DFT results

PET-MAD-S 1.6 (machine-learned potential) predicts that triclinic In2SnS5 [P1, #1] (remark: without LO-TO splitting) has a top optical phonon of 378 cm-1.

PET-OMat-S (machine-learned potential) gives hexagonal Ta2WN3 [P-6, #174] (remark: without LO-TO splitting) a top optical phonon of 662 cm-1.

PET-OMat-S (machine-learned potential) predicts that ScIn5B2N8 [P3m1] (remark: without LO-TO splitting) has a top optical phonon of 1218 cm-1.

PBEsol predicts that tetragonal ScTa2Ga4 [I4/mmm, #139] (remark: without LO-TO splitting) has a top optical phonon of 278 cm-1.

PBEsol gives PbNbNO2 [P4/mmm] (remark: without LO-TO splitting) a top optical phonon of 540 cm-1.

EAM (force field) predicts that orthorhombic PtNi4 [Immm, #71] (remark: without LO-TO splitting) has a top optical phonon of 296 cm-1.

MACE-MPA-0 (machine-learned potential) predicts that trigonal PtIrCu2Al6 [P3m1, #156] (remark: without LO-TO splitting) has a top optical phonon of 364 cm-1.

PET-OMat-S (machine-learned potential) predicts that tetragonal Cu3Bi [I4/mmm, #139] (remark: without LO-TO splitting) has a top optical phonon of 164 cm-1.